Calculated properties

r²SCAN run on Ba2CuO2Se [P4/mmm, no. 123] finished: largest spin moment within a sphere = 0.47 μB
r²SCAN run on Na3Cd2OsO6 [C2/m] finished: largest spin moment within a sphere = 1.42 μB
r2SCAN+U run on ZnMnIn2F6 [Fm-3m, no. 225] finished: largest spin moment within a sphere = 4.28 μB
r2SCAN+U+rVV10 run on NiCo5O12 [P-1, no. 2] finished: largest spin moment within a sphere = 1.03 μB
r2SCAN+U+rVV10 run on Tl2CuCoO4 [Fddd] finished: largest spin moment within a sphere = 1.70 μB
r²SCAN run on LaY3Sc [C2/c] finished: largest spin moment within a sphere = 0.33 μB, best other order less best altermagnet = -3.0 meV per magnetic atom
r2SCAN+U run on CuCoGaF6 [P-31c, no. 163] finished: largest spin moment within a sphere = 2.64 μB
r2SCAN+rVV10 run on CsPaTe2Cl [P21/m, no. 11] finished: largest spin moment within a sphere = 0.96 μB